Within r2SCAN, missing oxygen atom in amorphous In-Si-Zn oxide with In, Si and Zn in the atomic ratio 3:1:2 (EF − E_CBM = 0, Δμ = 0 with respect to ½O2) (remark: a learned potential made the glass; not checked against measurements; some of its traps are shallow in r2SCAN, and may ionise in a larger cell) is found to have a σ of the defect formation energy E^f over all sampled sites for q = 0 of 0.71 eV.